We ran PBEsol ΔSCF on HSE06 geometries on a Si atom (bonded to 1 H at 1.48 Å and 3 C at 1.86 to 1.88 Å; bonded to the added H; 0.9 Å into the 4H-SiC from the interface at the Si face (0001) of 4H-SiC) at interstitial H (charge 0; spin moment 1 μB; 0.6 Å into the amorphous SiO2 from the interface at the Si face (0001) of 4H-SiC) in a stack of 4H-SiC/SiO2 heterostructure formed on the polar faces (remark: atoms' shifts narrowly missed their lab check; one small model of the interface; the mean of any spin-split line; the frozen core made Si's shifts 12% too large in test molecules) and found that its Si 2p core-level shift relative to the same atom in the defect-free structure is -0.25 eV.

We ran HSE06 ΔSCF on r²SCAN geometries on a substitutional Ga impurity in Si (charge -1, atom: Si with 3 Si at 2.34 to 2.35 Å and 1 Ga at 2.38 Å, 2.4 Å from the defect) (remark: such values missed their lab check; one k-point can split like atoms by about 0.3 eV; the frozen core may make Si's shifts 10 to 20% too large) and found that its ΔEB(Si 2p) relative to the perfect crystal is -0.74 eV.

We ran HSE06 ΔSCF on a Si atom (bonded to 2 O at 1.65 to 1.67 Å and 2 Si at 2.33 to 2.45 Å; 4.3 Å from the defect's centre; 0.4 Å into the amorphous SiO2 from the interface) at interstitial H (charge -1; 3.1 Å into the Si from the interface) in a stack of SiO2/Si(001) (model 2) (remark: atoms' shifts narrowly missed their lab check; one small model of the interface; the frozen core made Si's shifts 12% too large in test molecules; includes this model's interface dipole) and found that its Si 2p core-level binding-energy shift ΔEB from the average peak position inside the pristine silicon is 1.52 eV.

We ran PBEsol ΔSCF on HSE06 geometries on a Si atom (bonded to 4 O at 1.58 to 1.81 Å; 2.2 Å from the defect's centre; 4.0 Å into the amorphous SiO2 from the interface) at an O vacancy (charge +2; 3.5 Å into the amorphous SiO2 from the interface) in a stack of layer of (001)-oriented m-HfO2 with an amorphous SiO2 underlayer (remark: atoms' shifts narrowly missed their lab check; one small model of the interface; includes a wider rearrangement of the stack; atoms move off their sites; the frozen core made Si's shifts 12% too large in test molecules; not converged with the cell's size) and found that its silicon 2p binding energy minus its average over the interior of the amorphous SiO2 lacking the defect is 1.48 eV and its Si 2p ΔBE (initial-state part, ref. mean BE inside a-SiO2 without the defect) is 1.61 eV.

We ran r²SCAN ΔSCF on a Si atom (bonded to 4 O at 1.59 to 1.65 Å; 4.1 Å into the amorphous SiO2 from the electrode's outer plane) in a stack of amorphous HfO2/amorphous SiO2 stack sandwiched between TiN(001) electrodes with 1.7 additional oxygen atoms/nm² (remark: atoms' shifts narrowly missed their lab check; one small model of the interface; the shift's zero is unsure by a few tenths of an eV; the frozen core made Si's shifts 12% too large in test molecules) and found that its core-level shift (CLS) of Si 2p from its mean binding energy in amorphous SiO2 between 3 and 5.5 Å from the metal is 0.56 eV.

When a vacancy on the Ge sublattice in zinc-blende Si0.5Ge0.5 (an ordered alloy, charge 0, atom: Si with 4 Ge at 2.38 to 2.41 Å, 4.7 Å from the defect) is calculated with HSE06 ΔSCF on r²SCAN geometries (remark: such values missed their lab check; metastable, as the same atoms form a lower defect; one k-point can split like atoms by about 0.3 eV; the frozen core may make Si's shifts 10 to 20% too large), the ΔEB(Si 2p) relative to the perfect crystal is -0.17 eV.

When a Si atom (bonded to 4 O at 1.59 to 1.61 Å; 6.1 Å into the amorphous SiO2 from the interface) in a stack of SiO2 on strain-relaxed Si0.75Ge0.25(001) is calculated with r²SCAN ΔSCF on HSE06 geometries (remark: atoms' shifts narrowly missed their lab check; one small model of the interface; the alloy is an ordered stand-in; the frozen core made Si's shifts 12% too large in test molecules; includes this model's interface dipole), the Si 2p XPS peak shift toward higher binding energy from the average position inside the Si0.75Ge0.25 is 4.23 eV.

We ran r²SCAN ΔSCF on HSE06 geometries on a Si atom (bonded to 4 N at 1.69 to 2.03 Å; 2.9 Å from the defect's centre; 5.2 Å into the amorphous Si3N4 from the interface) at an N vacancy (charge +1; 5.8 Å into the amorphous Si3N4 from the interface) in a stack of layer of SiO2 on top of Si3N4 (remark: atoms' shifts narrowly missed their lab check; one small model of the interface; atoms move off their sites; the frozen core made Si's shifts 12% too large in test molecules) and found that its silicon 2p binding energy minus its average over the interior of the amorphous Si3N4 lacking the defect is 1.13 eV.

When a vacancy on the C sublattice next to B replacing C in 4H-SiC in P6_3mc (4H polytype, charge +1, on the C site with 4 Si at 1.89 Å, atom: Si with 2 C at 1.85 to 1.86 Å and 1 B at 1.87 Å, 1.9 Å from the defect) is calculated with HSE06 ΔSCF on r²SCAN geometries (remark: such values missed their lab check; the frozen core may make Si's shifts 10 to 20% too large), the ΔEB(Si 2p) relative to the same site in the perfect lattice is -0.01 eV and the Si 2p XPS chemical shift vs. the mean of all silicon sites in the defect-free crystal is 0.00 eV.

When H in an interstitial position next to Si replacing As in GaAs (charge 0, atom: Si with 1 H at 1.53 Å and 3 Ga at 2.38 Å, part of the defect) is calculated with PBEsol ΔSCF on r²SCAN geometries (remark: such values missed their lab check; one k-point can split like atoms by about 0.3 eV; the frozen core may make Si's shifts 10 to 20% too large; less sure, as charge may have moved towards the hole), the Si 2p XPS chemical shift vs. Si on the Ga site (q = +1) is -1.87 eV.

We ran HSE06 ΔSCF on a Si atom (bonded to 1 O at 1.64 Å, 1 N at 1.74 Å and 2 Si at 2.37 to 2.38 Å; 1.4 Å from the defect's centre; 1.1 Å into the amorphous Si4O5N2 from the interface) at an O vacancy (charge 0; 1.3 Å into the amorphous Si4O5N2 from the interface) in a stack of Si4O5N2 on Si(001) (remark: atoms' shifts narrowly missed their lab check; one small model of the interface; the frozen core made Si's shifts 12% too large in test molecules; includes this model's interface dipole) and found that its Si 2p core-level binding-energy shift ΔEB from the average peak position inside the pristine silicon is 1.32 eV.

When a vacancy on the Si sublattice next to a vacancy on the O sublattice in quartz (SiO2) in P3_221 (charge -2, atom: Si with 4 O at 1.54 to 1.68 Å, 3.0 Å from the defect) is calculated with HSE06 ΔSCF on r²SCAN geometries (remark: such values missed their lab check; the frozen core may make Si's shifts 10 to 20% too large), the ΔEB(Si 2p) relative to the perfect crystal is -3.15 eV.